Calculated properties

r2SCAN+U gives NiCuAg2F6 (P21/c) a volume of 12.2 Å³/atom.

r2SCAN gives Al9HfY2 (P4/mmm) a nearest neighbours (Al–Al) of 2.89 Å, a nearest neighbours (Hf–Al) of 2.89 Å and a nearest neighbours (Y–Al) of 2.96 Å.

r2SCAN predicts that PdCaGe2 (Immm) has a unscreened plasma energy of free electrons of 3.44 eV, a least unscreened plasma energy over polarisations of 2.13 eV, a lowest plasmon of 14.50 eV, a plasmonic quality −ε1/ε2 at 633 nm of 0.23, a sunlight absorbed by an opaque piece of 43 % and a daylight through a 10 nm film of 31 %.

r2SCAN predicts that fcc scandium dihydride has a mean Bader basin volume (Sc) of 10.7 Å³ and a mean Bader basin volume (H) of 8.2 Å³.

r2SCAN predicts that La2Pt3GeSi4 (P-4m2) has a resistivity times mean free path along worst axis of 38.1 ×10⁻¹⁶ Ω m².

r2SCAN predicts that ZnNb4 (Fmmm) has a mean Bader basin volume (Nb) of 17.6 Å³ and a mean Bader basin volume (Zn) of 16.2 Å³.

r2SCAN gives PdLa2Ca (Cmcm) a magnetisation of 0.071 T and a spin polarisation at Fermi level of -21 %.

r2SCAN+rVV10 predicts that In3CuSe5 (P1) has a bulk over shear modulus of 2.04, a longitudinal sound speed of 3.37 km/s, a transverse sound speed of 1.83 km/s, a mean sound speed of 2.04 km/s, a Debye temperature of 204 K and a minimum lattice thermal conductivity of 0.44 W/(m K).

r2SCAN gives Ni4Sc3P4 (Immm) a unscreened plasma energy of free electrons of 2.65 eV, a least unscreened plasma energy over polarisations of 1.86 eV, a lowest plasmon of 19.74 eV, a sunlight absorbed by an opaque piece of 50 %, a daylight through a 10 nm film of 24 % and a width of hyperbolic range of 0.00 eV.

r2SCAN gives Sc5Te (Cm) a plasma frequency of 1.36 eV, a rms Fermi velocity of 1.70 ×10⁵ m/s, a resistivity times mean free path of 48.6 ×10⁻¹⁶ Ω m², a lowest plasma frequency of 0.87 eV, a highest plasma frequency of 1.88 eV and a resistivity times mean free path along best axis of 26.9 ×10⁻¹⁶ Ω m².

r2SCAN+rVV10 predicts that Bi3SnAg4Ba2 (P-4m2) has an electrons per atom (filled shells, Ba 5p) of 6.0, a band centre from the Fermi level (filled shells, Ba 5p) of -13.88 eV, an electrons per atom (filled shells, Ag 4d) of 9.8, a band centre from the Fermi level (filled shells, Ag 4d) of -4.87 eV, an electrons per atom (filled shells, Sn 5s) of 1.7 and a band centre from the Fermi level (filled shells, Sn 5s) of -6.97 eV.

r2SCAN gives Fe2CoAl (Pmmm) a volume of 11.8 Å³/atom.